Simulation summary

Q: What does r²SCAN give for iron incorporated on the nickel sublattice (Fe_Ni) (site 5 of 5) in Pt3Ni5Si8 in Pm (1-in-10 replacement) (remark: doubtful: it includes the strain energy of another functional's geometry)?
A: The substitutional energy is 0.3 eV.

Q: What does r²SCAN give for IrCoGeSi(001) surface in P21 (14.3 Å thick layer) (remark: doubtful: it includes the strain energy of another functional's geometry)?
A: The surface energy per unit area is 1.6 J/m2.